DFT results

amorphous SiO2 with 4.1 OH per 100 Å² of surface, reaction [C2H3O2]* + Hf(NEtMe)4 → NEtMe* + [C2H3O2]Hf(NEtMe)3 (Hf(NEtMe)4 = tetrakis(ethylmethylamido)hafnium) at a full inhibitor layer of acetic acid (bound by AcOH + OH* → C2H3O2* + H2O; 3.4 per nm²), less one molecule per cell,, 1.45 nm² cell, gas at 10 Pa / transition-state theory on HSE06-D3(BJ)//r²SCAN+rVV10 (remark: not checked against measurements; from a constrained structure, not a true saddle; one patch of a glass that a learned potential made; the slab has a lower form; with estimated vibrations) / log10 of the rate constant of the reaction from the adsorbed state in s⁻¹ (250 °C): 5.9